DFT results

| Crystal | Symmetry | Case | Method | Remark | ¹⁸⁹Os isotropic hyperfine coupling constant [MHz] |
|---|---|---|---|---|---|
| wurtzite aluminum nitride | #186 | substitutional Os on the Al site, charge +3, spin 1, about C3v symmetry, nucleus: Os with 4 N at 1.86 to 1.90 Å, part of the defect and with the most spin | PBEsol on HSE06 geometries | transition-metal guests' couplings missed their lab check; much of the isotropic part may be the PAW potential's error; the PAW potential made test molecules' isotropic parts too large; the orbital term is left out, and may be large; the isotropic part lacks core polarization | -159 |